First-principles data

r2SCAN+rVV10 gives the etch step (*O)3Si(OH) + H2O(g) + NH3(g) → (*O)2Si(OH)2 + *OH + NH3(g) (H2O breaking the Si-O back bond, with NH3 as the proton's relay) on α-cristobalite SiO2(101) with 4.9 single silanols per nm² (1.63 nm² cell) a pre-reaction highest occupied energy level of the slab with respect to vacuum of -8.31 eV, a LUMO level of the slab before the etch step (E_vac = 0) of -1.59 eV, a highest occupied eigenvalue of the reacted slab, referenced to the vacuum level, with no gas-phase products present of -8.13 eV and an E_LUMO − E_vac of the slab (after the step, any gaseous product desorbed) of -1.65 eV.
r2SCAN+rVV10 predicts that Si(100)-(2×1), with one H on each dimer atom, after replacing 1.7 H per nm² by Cl (1.18 nm² cell) (remark: this method missed its lab check on level shifts) has an E_VBM − E_vac of the slab of -5.59 eV and a LUMO level of the slab relative to vacuum of -4.18 eV.